First-principles data

RPBE ΔSCF on r2SCAN+rVV10 geometries gives a surface Ni atom (bonded to 4 Si, and to Si of the adsorbate; level with the adsorbate-free surface's top heavy atom) beside reacted Si2Cl6 (split into Cl4Si2 (on Ni and Si) and 2 × Cl (on Si)) on bare NiSi(010), in the setting Pnma, whose b is the shortest axis (coverage 0.89 per nm²) (remark: its lab check passed, but had no case like this; the thin slab distorts; the surface is metastable, as it has a lower form; other products may be lower) a Ni 2p3/2 binding energy shift relative to the substrate peak of -0.02 eV.